1. MgLaScCd intermetallic in F-43m, cubic, +2% strain along the [100] axis, no transverse cell relaxation: DFT-HSE06 (remark: without LO-TO splitting) highest phonon wavenumber at q = 0 (without LO–TO splitting) 213 cm^-1
2. Cu2CdGeS4 in I-42m: vdW-DF3-opt1 (remark: doubtful: the gap is so narrow that the bands may be inverted) average electron effective mass 0.06 m₀